Computed values

1. polar orthorhombic ZrO₂ (space group Pca2_1) with 3.12% of the cations replaced by Lu and 3.12% by Nb, stress-free, one quasi-random Zr30LuNbO64 cell, uniform polarization reversal with oxygen crossing the cation planes, through Pbcm: HSE06 on r2SCAN+rVV10 geometries calculated band gap (at the transition state) 4.80 eV